Calculated properties

* CdZnS2 [R3m], (11-20) surface, 7.9 Å film: r2SCAN mean distance to the nearest neighbour 2.339 Å, distance between the film's outermost nuclei 6.622 Å, shortest distance between two atoms 2.259 Å
* Co3Cu [I4/mmm], (100) surface, 3.5 Å film: PBEsol mean distance to the nearest neighbour 2.345 Å, distance between the film's outermost nuclei 2.277 Å, shortest distance between two atoms 2.320 Å
* (100) intermetallic TaW surface [Cmmm, #65], 11.2 Å thin film: PBEsol mean distance to the nearest neighbour 2.696 Å, distance between the film's outermost nuclei 9.497 Å, shortest distance between two atoms 2.624 Å
* (110) full-Heusler TiFe$_2$Sn surface, 8.4 Å thin film: PBEsol (remark: doubtful) mean distance to the nearest neighbour 2.449 Å, distance between the film's outermost nuclei 6.896 Å, shortest distance between two atoms 2.373 Å
* (100) intermetallic Li$_2$Au$_5$ surface [C2/m, #12], 4.7 Å thin film: PBEsol mean distance to the nearest neighbour 2.760 Å, distance between the film's outermost nuclei 3.958 Å, shortest distance between two atoms 2.750 Å
* (101) nickel oxide surface [P4$_2$/mmc, #131], 4.9 Å thin film: PBEsol mean distance to the nearest neighbour 1.800 Å, distance between the film's outermost nuclei 3.503 Å, shortest distance between two atoms 1.754 Å
* FeCoPtNi [Pmm2], (110) surface, 8.4 Å film: PBEsol mean distance to the nearest neighbour 2.472 Å, distance between the film's outermost nuclei 6.355 Å, shortest distance between two atoms 2.445 Å
* CuSn4 [Ccce], (110) surface, 5.6 Å film: PBEsol mean distance to the nearest neighbour 2.662 Å, distance between the film's outermost nuclei 4.482 Å, shortest distance between two atoms 2.642 Å
* (11$\bar{2}$0) C1 N1 Nb1 Ti1 surface [P3m1, #156], 4.4 Å thin film: PBEsol mean distance to the nearest neighbour 2.026 Å, distance between the film's outermost nuclei 2.781 Å, shortest distance between two atoms 1.948 Å
* (001) wolframite indium niobate surface, 5.2 Å thin film: PBE mean distance to the nearest neighbour 1.915 Å, distance between the film's outermost nuclei 4.310 Å, shortest distance between two atoms 1.814 Å
* (0001) dhcp palladium surface [P6$_3$/mmc, #194], 11.3 Å thin film: PBEsol mean distance to the nearest neighbour 2.733 Å, distance between the film's outermost nuclei 8.984 Å, shortest distance between two atoms 2.733 Å
* (10$\bar{1}$0) stage-1 LiC$_6$ surface, 7.5 Å thin film: PBE mean distance to the nearest neighbour 1.489 Å, distance between the film's outermost nuclei 6.129 Å, shortest distance between two atoms 1.298 Å
* Mg1 P2 S6 Sn1 [C2, #5], two-dimensional (2D) nanosheet, 1 monolayer: r2SCAN+rVV10 mean distance to the nearest neighbour 2.178 Å, height between the outermost atoms 3.358 Å, lattice constant a 6.331 Å
* (010) S3 Si1 Zn1 surface [Cc, #9], 11.1 Å thin film: PBEsol mean distance to the nearest neighbour 2.117 Å, distance between the film's outermost nuclei 9.672 Å, shortest distance between two atoms 2.025 Å
* (001) β-sodium thioantimonate surface, 7.1 Å thin film: r2SCAN mean distance to the nearest neighbour 2.545 Å, distance between the film's outermost nuclei 6.527 Å, shortest distance between two atoms 2.332 Å
* β-Ga2O3 [C2/m], (100) surface, 6.0 Å film: r2SCAN mean distance to the nearest neighbour 1.867 Å, distance between the film's outermost nuclei 4.090 Å, shortest distance between two atoms 1.853 Å